At the r2SCAN level, Ca4OCl6 (P63mc) shows a 1D u_rms(Ca) at 298 K of 0.119 angstrom, a 1D u_rms(O) at 298 K of 0.098 angstrom and a 1D u_rms(Cl) at 298 K of 0.124 angstrom.
At the r2SCAN level, alpha-CaZn2P2O8 shows a 1D u_rms(Ca) at 298 K of 0.093 angstrom, a 1D u_rms(Zn) at 298 K of 0.099 angstrom, a 1D u_rms(P) at 298 K of 0.079 angstrom and a 1D u_rms(O) at 298 K of 0.105 angstrom.
At the r2SCAN level, CaCu2S2 (P-3m1) shows a 1D u_rms(Ca) at 298 K of 0.089 angstrom, a 1D u_rms(Cu) at 298 K of 0.127 angstrom and a 1D u_rms(S) at 298 K of 0.086 angstrom.
At the r2SCAN level, hexagonal Fe6ZrGe6 (P6/mmm, hexagonal) shows a 1D u_rms(Zr) at 298 K of 0.065 angstrom, a 1D u_rms(Fe) at 298 K of 0.064 angstrom and a 1D u_rms(Ge) at 298 K of 0.072 angstrom.
According to r2SCAN, BaAu2P4 (Fddd) has a 1D u_rms(Ba) at 298 K of 0.142 angstrom, a 1D u_rms(Au) at 298 K of 0.115 angstrom and a 1D u_rms(P) at 298 K of 0.114 angstrom.
At the r2SCAN level, Zr2O(AsO4)2 (C2/m) shows a 1D u_rms(Zr) at 298 K of 0.069 angstrom, a 1D u_rms(As) at 298 K of 0.071 angstrom and a 1D u_rms(O) at 298 K of 0.106 angstrom.
At the r2SCAN level, rhombohedral YSiO (R-3m, rhombohedral) shows a 1D u_rms(Y) at 298 K of 0.067 angstrom, a 1D u_rms(Si) at 298 K of 0.074 angstrom and a 1D u_rms(O) at 298 K of 0.077 angstrom.
According to r2SCAN+rVV10, orthorhombic La4N2Te3 (Pnma, orthorhombic) has a 1D u_rms(La) at 298 K of 0.091 angstrom, a 1D u_rms(N) at 298 K of 0.095 angstrom and a 1D u_rms(Te) at 298 K of 0.103 angstrom.
At the r2SCAN+rVV10 level, monoclinic C6H6N4S2 (P2_1/c, monoclinic) shows a 1D u_rms(C) at 298 K of 0.142 angstrom, a 1D u_rms(H) at 298 K of 0.234 angstrom, a 1D u_rms(N) at 298 K of 0.159 angstrom and a 1D u_rms(S) at 298 K of 0.166 angstrom.
According to r2SCAN, Cu3CrSe4 (P-43m) has a 1D u_rms(Cu) at 298 K of 0.126 angstrom, a 1D u_rms(Cr) at 298 K of 0.095 angstrom and a 1D u_rms(Se) at 298 K of 0.109 angstrom.
At the r2SCAN level, delafossite AgLuO2 shows a 1D u_rms(Ag) at 298 K of 0.131 angstrom, a 1D u_rms(Lu) at 298 K of 0.080 angstrom and a 1D u_rms(O) at 298 K of 0.084 angstrom.
At the r2SCAN level, orthorhombic MoCa3N4 (Pmn2_1, orthorhombic) shows a 1D u_rms(Ca) at 298 K of 0.088 angstrom, a 1D u_rms(Mo) at 298 K of 0.070 angstrom and a 1D u_rms(N) at 298 K of 0.091 angstrom.
According to r2SCAN, monoclinic KClO3 has a 1D u_rms(K) at 298 K of 0.156 angstrom, a 1D u_rms(Cl) at 298 K of 0.150 angstrom and a 1D u_rms(O) at 298 K of 0.186 angstrom.
According to r2SCAN+rVV10, trigonal Cu3CsS2 (P-3m1, trigonal) has a 1D u_rms(Cs) at 298 K of 0.164 angstrom, a 1D u_rms(Cu) at 298 K of 0.157 angstrom and a 1D u_rms(S) at 298 K of 0.153 angstrom.
At the r2SCAN+U level, rhombohedral VNb6Tl2Cl18 (R-3, rhombohedral) shows a 1D u_rms(Tl) at 298 K of 0.219 angstrom, a 1D u_rms(Nb) at 298 K of 0.084 angstrom, a 1D u_rms(V) at 298 K of 0.095 angstrom and a 1D u_rms(Cl) at 298 K of 0.113 angstrom.
According to r2SCAN+rVV10, orthorhombic ZnMgTe2 (Pmn2_1, orthorhombic) has a 1D u_rms(Mg) at 298 K of 0.142 angstrom, a 1D u_rms(Zn) at 298 K of 0.136 angstrom and a 1D u_rms(Te) at 298 K of 0.124 angstrom.
At the r2SCAN+rVV10 level, GaSnON (Pca21) shows a 1D u_rms(Ga) at 298 K of 0.074 angstrom, a 1D u_rms(Sn) at 298 K of 0.085 angstrom, a 1D u_rms(O) at 298 K of 0.094 angstrom and a 1D u_rms(N) at 298 K of 0.077 angstrom.
At the r2SCAN level, rhombohedral BiRbF6 (R-3, rhombohedral) shows a 1D u_rms(Rb) at 298 K of 0.163 angstrom, a 1D u_rms(Bi) at 298 K of 0.133 angstrom and a 1D u_rms(F) at 298 K of 0.183 angstrom.
According to r2SCAN, monoclinic CuYSrS3 (P2_1/m, monoclinic) has a 1D u_rms(Sr) at 298 K of 0.096 angstrom, a 1D u_rms(Y) at 298 K of 0.082 angstrom, a 1D u_rms(Cu) at 298 K of 0.117 angstrom and a 1D u_rms(S) at 298 K of 0.089 angstrom.
At the r2SCAN level, monoclinic Pd2O2F3 (C2/c, monoclinic) shows a 1D u_rms(Pd) at 298 K of 0.070 angstrom, a 1D u_rms(O) at 298 K of 0.085 angstrom and a 1D u_rms(F) at 298 K of 0.100 angstrom.
At the r2SCAN level, RhTe (P63/mmc) shows a 1D u_rms(Rh) at 298 K of 0.098 angstrom and a 1D u_rms(Te) at 298 K of 0.082 angstrom.
According to r2SCAN, tetragonal TaCu2AgS4 (P-42m, tetragonal) has a 1D u_rms(Ag) at 298 K of 0.159 angstrom, a 1D u_rms(Cu) at 298 K of 0.127 angstrom, a 1D u_rms(Ta) at 298 K of 0.086 angstrom and a 1D u_rms(S) at 298 K of 0.109 angstrom.
According to r2SCAN+rVV10, orthorhombic ZnBiCsTe3 (Cmcm, orthorhombic) has a 1D u_rms(Cs) at 298 K of 0.161 angstrom, a 1D u_rms(Bi) at 298 K of 0.128 angstrom, a 1D u_rms(Zn) at 298 K of 0.131 angstrom and a 1D u_rms(Te) at 298 K of 0.118 angstrom.
At the r2SCAN level, trigonal Mg2CaS3 (P-3m1, trigonal) shows a 1D u_rms(Ca) at 298 K of 0.085 angstrom, a 1D u_rms(Mg) at 298 K of 0.099 angstrom and a 1D u_rms(S) at 298 K of 0.083 angstrom.